Rb2TiF5 (rubidium titanium fluoride) in Immm, #71, (010)-oriented surface, 15.8 Å film
functional: HSEsol
largest atomic spin magnetic moment: 0.783 μB

Bi3InS6 (bismuth indium sulfide) in Cm, #8, Bi-site Zn (site 3 of 3), 1 in 9
functional: HSE06
remark: doubtful
largest atomic spin magnetic moment: 0.094 μB

In15FeP16 (indium iron phosphide) in I-43m, #217
functional: r2SCAN+rVV10
largest atomic spin magnetic moment: 3.587 μB

NpO2 (neptunium oxide) in Fm-3m, #225, (111)-oriented surface, 12.3 Å film
functional: r2SCAN
largest atomic spin magnetic moment: 2.692 μB

Cs2NaFeBr6 (cesium sodium iron bromide) in I4/mmm, #139
functional: r2SCAN+rVV10
remark: not the ground state
largest atomic spin magnetic moment: 4.004 μB

In8Se (indium selenide), thin film exposing the (100) face, about 11 Å thick, with Fe for the outermost In
functional: HISS
largest atomic spin magnetic moment: 3.312 μB

CrGaS3 (chromium gallium sulfide) in Cmc2_1, #36
functional: optB88-vdW
largest atomic spin magnetic moment: 2.848 μB

brownmillerite-type Ca2Al2O5, Ca-site Sb, 1 in 8
functional: r2SCAN
remark: doubtful: the result may have an error that comes from the set-up or the analysis
largest atomic spin magnetic moment: 0.156 μB